First-principles data

Within r2SCAN+U, with faces that a learned potential relaxed and DFT didn't, NaNi2O4 [P21/m] is found to have an E_f (5 nm NP, from slabs relaxed by MLIP, not DFT) of -1.070 eV/atom.

PbTi₂O₆ [P3̄1m] was studied in r2SCAN+rVV10, where its heat of formation equals -2.58 eV/atom.

Within r²SCAN, TaWB [P3m1] is found to have a density of 15.22 g/cm3, a cohesion energy of 7.71 eV/atom and a total density of states (TDOS) at EF of 0.23 per eV per atom.

SrMg₅Zn₁₂N₁₂ [P3̄1m] was studied in r2SCANh, where its heat of formation equals -0.31 eV/atom.

Within HSE06, Ba₂PdHfO₅ [P4/mmm] is found to have a computed VBM–CBM gap of 3.31 eV.

Within r²SCAN, the (10-10) surface of Ni31Si12 [P321] (no spin) is found to have a surface energy γ of 2.14 J/m².

Within r²SCAN, the (301) surface of FeCo₂Si₃ [P2₁2₁2₁] is found to have a work function of 5.08 eV.

The (001) surface of ReMnB₄ [Pmma] was studied in r²SCAN, where its surface energy γ equals 2.67 J/m².